Simulation summary

formula, symmetry, case, experimental value, method, remark, result
ScPd2Cu, I4/mmm, "(100) surface, 6.0 Å film", -, DFT-PBEsol, -, surface energy γ 1.81 J m-2
Sr3PbCu2O6, "C2, #5", -, -, DFT-PBEsol, -, atomic volume 14.3 Å3/atom
HfPd5Si, "Cmmm, #65", -, -, PET-OMAD-S (machine-learned potential), -, atomic volume 15.3 Å3/atom
ZrSn2S6, "P-31m, #162", "two-dimensional (2D) nanosheet, 1 layer thick", -, HISS+SOC, -, VBM depth below vacuum 7.93 eV
AuCu4Mg4, I4/mmm, -, -, r2SCAN+SOC, -, density of states N(E) averaged over approximately E_F ± 0.4 eV 0.297 states/eV per atom
Al2GeS, I-42d, "(110) surface, 5.9 Å film", -, DFT-HSE06, -, vacuum work function 4.95 eV
SrYGa4, "I-4m2, #119", -, -, DFT-r2SCAN, -, density of states N(E) averaged over approximately E_F ± 0.4 eV 0.512 states/eV per atom
Ca2AgAuAs2, "P-6m2, #187", "(11-20) facet, 4.4 Å thick layer", -, DFT-HSE06, -, calculated minimum direct band gap 1.271 eV
CdSiP2 chalcopyrite, -, "Sb incorporated on the P sublattice, substituted fraction x = 1/16", -, DFT-HSE06, -, substitution energy 1.01 eV
CrB-type ZrSi, -, "Ga incorporated on the Si sublattice, substituted fraction x = 1/12", -, SevenNet-0 (machine-learned potential), -, substitution energy 0.56 eV
InTe, "R-3m, #166", -, "InTe (tetragonal, I4/mcm): hole mass = 0.26 m_e", r2SCAN+D4+SOC, -, hole effective mass m_h* harmonically averaged over directions 0.158 mₑ
BiSF, P3m1, "sheet, 2 layers", -, r2SCAN+D3(BJ), -, cleavage energy E_cl 0.52 J m-2
TaNb4N5, Cm, "O substituting for N (site 4 of 5), 20% O", -, optB88-vdW, -, density of states N(E) averaged over approximately E_F ± 0.4 eV 0.326 states/eV per atom
Ga2O3, Pbcn, "(010) surface, 10.0 Å film", -, HSEsol, doubtful: it includes the strain energy of another functional's geometry, surface energy γ 1.78 J m-2
Ta2MoN3, "Pmc2_1, #26", "neutral N monovacancy (next to 5 Ta), supercell of 24 atoms", -, OFR2, -, density of states N(E) averaged over approximately E_F ± 0.4 eV 0.508 states/eV per atom
GeBiTe3, "P-31m, #162", "two-dimensional (2D) nanosheet, 2-layer stack", -, r2SCAN+D3(BJ)-ATM, -, VBM depth below vacuum 5.24 eV
V6Mo, "R-3, #148", -, -, SCAN+rVV10, -, density of states N(E) averaged over approximately E_F ± 0.2 eV 1.411 states/eV per atom
MoO3-II, "P2_1/m, #11", "Ge incorporated on the Mo sublattice, substituted fraction x = 1/8", -, rVV10, -, substitution energy 6.19 eV
L12 CrPt3, "Pm-3m, #221", "Al incorporated on the Pt sublattice, substituted fraction x = 1/24", -, DFT-PBEsol, doubtful, net μ_spin per cell 22.34 μB
Ca6Zn5Ga, "Cmmm, #65", -, -, PET-OMat-S (machine-learned potential), without LO-TO splitting, highest phonon wavenumber at q = 0 (without LO–TO splitting) 185 1/cm
Sr2FePbO6, "P2_1/c, #14", "neutral H interstitial, 40-atom supercell, referenced to the pure elements", -, DFT (LDA), not the ground state; doubtful: it includes the strain energy of another functional's geometry, ΔE_f -0.82 eV
SnSe5, "C2/m, #12", -, -, DFT-r2SCAN, -, effective mass of electrons 0.31 mₑ
UCdO4, "Cmmm, #65", "(010) facet, 7.1 Å thick layer", -, DFT-r2SCAN, -, electron affinity 4.90 eV
TiSn2PtSe8, "P1, #1", "neutral Ti-on-Sn antisite defect (site 1 of 2), supercell of 24 atoms", -, HSEsol, -, density of states N(E) averaged over approximately E_F ± 0.4 eV 0.175 states/eV per atom